Calculated properties

hafnium dioxide [P42/nmc], yttrium-on-hafnium substitution (Y_Hf); DD-RSH-CAM (remark: this charge state isn't settled); nearest-neighbour Y–O distance, charge state +1 2.17 Å; magnitude of the Y displacement from its lattice site for defect charge +1 0.08 Å; nearest-neighbour Y–O distance, charge state -1 2.22 Å; magnitude of the Y displacement from its lattice site for defect charge -1 0.01 Å